Calculated properties

1. the gas-phase dissociation SbH2Et⁺ → SbHEt + H⁺: ωB97M-V//ωB97X-D3(BJ) (remark: not checked against measurements) reaction energy for dissociation at 0 K 7.75 eV
2. gas-phase dissociation TaCl5(py)⁻ → TaCl4(py)⁻ + Cl, py: pyridine: ωB97M-V//ωB97X-D3(BJ) (remark: not checked against measurements) reaction energy for dissociation at 0 K 4.33 eV
3. gas-phase dissociation TiCp2Me2⁻ → TiCpMe2 + Cp⁻: ωB97M-V//ωB97X-D3(BJ) (remark: not checked against measurements) reaction energy for dissociation at 0 K 2.15 eV
4. gas-phase dissociation C6F12O⁺ → i-C3F7 + CF3CF2CO⁺, parent molecule: perfluoro(2-methyl-3-pentanone): ωB97M-V//ωB97X-D3(BJ) (remark: not checked against measurements) reaction energy for dissociation at 0 K 0.71 eV